HSE06 hybrid DFT predicts that O-deficient site (V_O) with added H close to the a-Al2O3/a-InGaZnO4 interface (1.5 Å into the amorphous InGaZnO4 from interface 1) (remark: one site in one model; a nearby site is lower; a lower state of another sort isn't counted; a lower structure may be missing; the passivant doesn't stay bonded at the defect; includes a wider rearrangement of the stack; not checked against measurements) has a binding energy (positive if bound) relative to interstitial H 4.7 Å into the amorphous InGaZnO4 (Fermi level at the VBM of amorphous InGaZnO4) of -0.15 eV, a binding energy (positive if bound) relative to interstitial H 4.7 Å into the amorphous InGaZnO4 (Fermi level at mid-gap of amorphous InGaZnO4) of -0.15 eV and a binding energy (positive if bound) relative to interstitial H 4.7 Å into the amorphous InGaZnO4 (Fermi level at the CBM of amorphous InGaZnO4) of -0.15 eV.